DFT results

compound	case	method	result
non-polar orthorhombic (Pbcn) HfO2 with Si on 3.12% of the cation sites and Ti on 3.12% of the cation sites	stress-free, one quasi-random Hf30SiTiO64 cell	r2SCAN+rVV10	mean qB(Si) 3.31 e; mean qB(Hf) 2.74 e; mean qB(Ti) 2.38 e; mean qB(O) -1.37 e
Si-Ce co-doped m-Hf0.5Zr0.5O2 (P21/c), 3.12 cat% Si and 3.12 cat% Ce	fully relaxed, single Hf15Zr15SiCeO64 SQS	r2SCAN+rVV10	mean qB(Si) 3.28 e; mean qB(Hf) 2.72 e; mean qB(Zr) 2.68 e; mean qB(Ce) 2.41 e; mean qB(O) -1.36 e